Computed values

When an O atom (bonded to 1 In, 1 Ga and 1 Zn; to 2 In and 1 Ga without the defect; 1.79 Å from the defect) at an O vacancy (charge +2; the missing O was bonded to 2 Ga and 1 Zn; nearest metals Zn at 1.9 Å, Ga at 2.1 Å, Ga at 2.7 Å, In at 3.6 Å and Ga at 3.8 Å) in amorphous InGaZnO4 is calculated with r²SCAN (remark: such values missed their lab check; a learned potential made the glass; includes a lasting rearrangement of the glass), the ¹⁷O QCC (C_Q) is 5.67 MHz and the quadrupolar asymmetry is 0.29.

We ran ωB97M-V//r2SCAN+rVV10 on ZnMe2 adsorbed on α-cristobalite SiO2(101) with 2.4 OSiMe3 and 2.4 OH per nm² (coverage 0.61 per nm², intact) (remark: not checked against measurements; distant slab atoms move, so it may depend on the cell's size; one of several forms of this termination) and found that its adsorbate binding energy E_b (more negative = stronger binding) is -0.68 eV.